Simulation summary

When a free-standing (111) slab of polar orthorhombic (Pca21) ZrO2 with 5 cation layers (polar axis: c, adsorbed HCl: 3 per face, cell area: 46 Å²) is calculated with r²SCAN+rVV10 (remark: not checked against measurements; it may have no barrier to the lower form; only metastable), the average bond distance in metal layer 1 counting from the positively polarised surface is 2.197 Å, the average bond distance in metal layer 2 counting from the positively polarised surface is 2.146 Å, the average bond distance in metal layer 3 counting from the positively polarised surface is 2.139 Å, the average bond distance in metal layer 4 counting from the positively polarised surface is 2.130 Å and the average bond distance in metal layer 5 counting from the positively polarised surface is 2.177 Å.

When a free-standing (100) slab of polar orthorhombic (Pca21) Hf0.5Zr0.5O2 with 6 cation layers (c-axis polarization, alternating hafnium and zirconium planes, NH3 uptake of 2 per 26 Å² per side) is calculated with r²SCAN+rVV10 (remark: not checked against measurements), the average bond distance in metal layer 1 counting from the positively polarised surface is 2.096 Å, the average bond distance in metal layer 2 counting from the positively polarised surface is 2.118 Å, the average bond distance in metal layer 3 counting from the positively polarised surface is 2.132 Å, the average bond distance in metal layer 4 counting from the positively polarised surface is 2.135 Å, the average bond distance in metal layer 5 counting from the positively polarised surface is 2.134 Å and the average bond distance in metal layer 6 counting from the positively polarised surface is 2.138 Å.